Calculated properties

We ran r2SCAN+rVV10 shifted to the HSE06 gap on C₈H₁₂N₂O₃ in P-1, No. 2 and found that its direct optical absorption onset E_onset at 1 μm⁻¹ is 4.23 eV, its calculated onset–gap separation (E_onset − E_gap) is 0.12 eV, its direct optical absorption onset E_onset at 10 μm⁻¹ is 4.24 eV, its linear absorption coefficient (direct transitions, 589 nm) is 0.00 per μm and its limiting efficiency of a 0.5-micrometre-thick solar cell based on the direct absorption spectrum is 0.0 %.
When Cd1 Cl1 O15 Tl4 V5 in P4, No. 75 is calculated with r2SCAN shifted to the HSE06 gap, the direct optical absorption onset E_onset at 1 μm⁻¹ is 3.13 eV, the calculated onset–gap separation (E_onset − E_gap) is 0.23 eV, the direct optical absorption onset E_onset at 10 μm⁻¹ is 3.81 eV, the linear absorption coefficient (direct transitions, 589 nm) is 0.00 per μm and the limiting efficiency of a 0.5-micrometre-thick solar cell based on the direct absorption spectrum is 3.6 %.
We ran r2SCAN shifted to the HSE06 gap on I1 La1 Ni1 O6 in P312, No. 149 and found that its direct optical absorption onset E_onset at 1 μm⁻¹ is 4.31 eV, its calculated onset–gap separation (E_onset − E_gap) is 0.37 eV, its direct optical absorption onset E_onset at 10 μm⁻¹ is 4.50 eV, its linear absorption coefficient (direct transitions, 589 nm) is 0.00 per μm and its limiting efficiency of a 0.5-micrometre-thick solar cell based on the direct absorption spectrum is 0.0 %.
When barium iron cadmium hydride (BaFeCd₂H₈) in P-3m1, No. 164 is calculated with r2SCAN shifted to the HSE06 gap, the direct optical absorption onset E_onset at 1 μm⁻¹ is 3.35 eV, the calculated onset–gap separation (E_onset − E_gap) is 0.26 eV, the direct optical absorption onset E_onset at 10 μm⁻¹ is 4.41 eV, the linear absorption coefficient (direct transitions, 589 nm) is 0.00 per μm and the limiting efficiency of a 0.5-micrometre-thick solar cell based on the direct absorption spectrum is 1.9 %.
We ran r2SCAN shifted to the HSE06 gap on thallium scandium fluoride (Tl₂ScF₅) in C2/c, No. 15 and found that its direct optical absorption onset E_onset at 1 μm⁻¹ is 5.38 eV, its calculated onset–gap separation (E_onset − E_gap) is 0.35 eV, its direct optical absorption onset E_onset at 10 μm⁻¹ is 5.67 eV, its linear absorption coefficient (direct transitions, 589 nm) is 0.00 per μm and its limiting efficiency of a 0.5-micrometre-thick solar cell based on the direct absorption spectrum is 0.0 %.
When LiTlNpF6 in P-31c is calculated with r2SCAN shifted to the HSE06 gap, the direct optical absorption onset E_onset at 1 μm⁻¹ is 6.20 eV, the calculated onset–gap separation (E_onset − E_gap) is 2.03 eV, the direct optical absorption onset E_onset at 10 μm⁻¹ is 8.06 eV, the linear absorption coefficient (direct transitions, 589 nm) is 0.00 per μm and the limiting efficiency of a 0.5-micrometre-thick solar cell based on the direct absorption spectrum is 0.0 %.
We ran r2SCAN shifted to the HSE06 gap on B1 F5 Na2 in I4₁/amd, No. 141 and found that its direct optical absorption onset E_onset at 1 μm⁻¹ is 8.71 eV, its calculated onset–gap separation (E_onset − E_gap) is 0.04 eV, its direct optical absorption onset E_onset at 10 μm⁻¹ is 11.12 eV, its linear absorption coefficient (direct transitions, 589 nm) is 0.00 per μm and its limiting efficiency of a 0.5-micrometre-thick solar cell based on the direct absorption spectrum is 0.0 %.
We ran r2SCAN shifted to the HSE06 gap on HfSnO4 in I41md and found that its direct optical absorption onset E_onset at 1 μm⁻¹ is 4.69 eV, its calculated onset–gap separation (E_onset − E_gap) is 0.63 eV, its direct optical absorption onset E_onset at 10 μm⁻¹ is 5.67 eV, its linear absorption coefficient (direct transitions, 589 nm) is 0.00 per μm and its limiting efficiency of a 0.5-micrometre-thick solar cell based on the direct absorption spectrum is 0.0 %.
When Cd1 O6 Pb2 Te1 in C2/c, No. 15 is calculated with r2SCAN shifted to the HSE06 gap, the direct optical absorption onset E_onset at 1 μm⁻¹ is 3.97 eV, the calculated onset–gap separation (E_onset − E_gap) is 0.76 eV, the direct optical absorption onset E_onset at 10 μm⁻¹ is 4.16 eV, the linear absorption coefficient (direct transitions, 589 nm) is 0.00 per μm and the limiting efficiency of a 0.5-micrometre-thick solar cell based on the direct absorption spectrum is 0.1 %.
When C₁₁H₂₁N₂O₅P in P2₁, No. 4 is calculated with r2SCAN+rVV10 shifted to the HSE06 gap, the direct optical absorption onset E_onset at 1 μm⁻¹ is 5.44 eV, the calculated onset–gap separation (E_onset − E_gap) is 0.04 eV, the direct optical absorption onset E_onset at 10 μm⁻¹ is 5.44 eV, the linear absorption coefficient (direct transitions, 589 nm) is 0.00 per μm and the limiting efficiency of a 0.5-micrometre-thick solar cell based on the direct absorption spectrum is 0.0 %.
When rubidium protactinium uranium oxide (Rb₂PaUO₆) in P4/mmm, No. 123 is calculated with r2SCAN shifted to the HSE06 gap, the direct optical absorption onset E_onset at 1 μm⁻¹ is 5.68 eV, the calculated onset–gap separation (E_onset − E_gap) is 1.87 eV, the direct optical absorption onset E_onset at 10 μm⁻¹ is 5.86 eV, the linear absorption coefficient (direct transitions, 589 nm) is 0.00 per μm and the limiting efficiency of a 0.5-micrometre-thick solar cell based on the direct absorption spectrum is 0.0 %.
When calcium aluminum americium oxide (CaAl₃AmO₇) in P2₁, No. 4 is calculated with r2SCAN shifted to the HSE06 gap, the direct optical absorption onset E_onset at 1 μm⁻¹ is 3.44 eV, the calculated onset–gap separation (E_onset − E_gap) is 0.02 eV, the direct optical absorption onset E_onset at 10 μm⁻¹ is 5.69 eV, the linear absorption coefficient (direct transitions, 589 nm) is 0.00 per μm and the limiting efficiency of a 0.5-micrometre-thick solar cell based on the direct absorption spectrum is 1.2 %.
We ran r2SCAN shifted to the HSE06 gap on Ba3 F2 O5 Tm2 in I4/mmm, No. 139 (remark: 4f levels left out) and found that its direct optical absorption onset E_onset at 1 μm⁻¹ is 5.44 eV, its calculated onset–gap separation (E_onset − E_gap) is 0.18 eV, its direct optical absorption onset E_onset at 10 μm⁻¹ is 6.40 eV, its linear absorption coefficient (direct transitions, 589 nm) is 0.00 per μm and its limiting efficiency of a 0.5-micrometre-thick solar cell based on the direct absorption spectrum is 0.0 %.
We ran r2SCAN+rVV10 shifted to the HSE06 gap on Ge2 Na4 Se5 in P-1, No. 2 and found that its direct optical absorption onset E_onset at 1 μm⁻¹ is 2.82 eV, its calculated onset–gap separation (E_onset − E_gap) is 0.11 eV, its direct optical absorption onset E_onset at 10 μm⁻¹ is 3.04 eV, its linear absorption coefficient (direct transitions, 589 nm) is 0.00 per μm and its limiting efficiency of a 0.5-micrometre-thick solar cell based on the direct absorption spectrum is 6.4 %.
We ran r2SCAN+rVV10 shifted to the HSE06 gap on cesium terbium tin iodide (CsTbSnI₆) in P312, No. 149 (remark: 4f levels left out) and found that its direct optical absorption onset E_onset at 1 μm⁻¹ is 3.43 eV, its calculated onset–gap separation (E_onset − E_gap) is 0.00 eV, its direct optical absorption onset E_onset at 10 μm⁻¹ is 3.51 eV, its linear absorption coefficient (direct transitions, 589 nm) is 0.00 per μm and its limiting efficiency of a 0.5-micrometre-thick solar cell based on the direct absorption spectrum is 1.5 %.
We ran r2SCAN+rVV10 shifted to the HSE06 gap on Au1 Br2 K5 O2 in Pbam, No. 55 and found that its direct optical absorption onset E_onset at 1 μm⁻¹ is 3.92 eV, its calculated onset–gap separation (E_onset − E_gap) is 0.49 eV, its direct optical absorption onset E_onset at 10 μm⁻¹ is 4.74 eV, its linear absorption coefficient (direct transitions, 589 nm) is 0.00 per μm and its limiting efficiency of a 0.5-micrometre-thick solar cell based on the direct absorption spectrum is 0.3 %.